First-principles data

1. SmAlO3 in Pnma: r²SCAN density 7.17 g/cm³, energy above competing phases -39 meV/atom [experiment: density = 7.161 g/cm³ (perovskite, from unit-cell volume)]
2. PdAu₂TiO₆ in C2/m, #12: rev-vdW-DF2 density 8.53 g/cm³, energy above competing phases 103 meV/atom